Simulation summary

triclinic C12H8N2O4 (P-1), at 4 GPa by rVV10 (remark: doubtful) → hole effective mass m_h* harmonically averaged over directions 4.322 m0
Be2Zn3S5 (R3m), at 2.5 GPa by r²SCAN → hole effective mass m_h* harmonically averaged over directions 0.522 m0
trigonal CsHgTlCl6 (P312), +2% [11-20] uniaxial strain by HSE (remark: doubtful) → hole effective mass m_h* harmonically averaged over directions 8.710 m0
monoclinic K2SrCd2Te4 (C2/m), -0.8% equibiaxial strain in (010) by r²SCAN (remark: doubtful) → hole effective mass m_h* harmonically averaged over directions 0.673 m0
monoclinic YSc4InN6 (P2/m) by r²SCAN → hole effective mass m_h* harmonically averaged over directions 0.462 m0
trigonal HfSnS4 (P-3m1), in the HfTiS4 lattice by rVV10 (remark: doubtful) → hole effective mass m_h* harmonically averaged over directions 1.239 m0
Cs2MnF2Br4 (I4/mmm) by r²SCAN (remark: doubtful) → hole effective mass m_h* harmonically averaged over directions 1.116 m0
rhombohedral SrLu2HfO6 (R-3), (0001) biaxial strain, ε_∥ = +2%, ε_⊥ = 0 by r²SCAN (remark: doubtful) → hole effective mass m_h* harmonically averaged over directions 3.320 m0
tetragonal CdSnP2 (P-4m2) by mTASK → hole effective mass m_h* harmonically averaged over directions 0.201 m0, median of the optical transition energies 5.033 eV
K4OBr2 (I4/mmm) by vdW-DF-cx (remark: doubtful) → hole effective mass m_h* harmonically averaged over directions 1.521 m0
tetragonal K2TeBr6 (I4/m) by GGA-PBEsol (remark: doubtful) → hole effective mass m_h* harmonically averaged over directions 1.322 m0
TlSbF6 (R-3) by GGA-PBEsol → hole effective mass m_h* harmonically averaged over directions 3.173 m0, VRH shear modulus G 7.99 GPa, isotropic Young's modulus in the Voigt–Reuss–Hill (VRH) scheme 20.64 GPa, single-crystal elastic constant C11 29.94 GPa, single-crystal elastic constant C12 10.64 GPa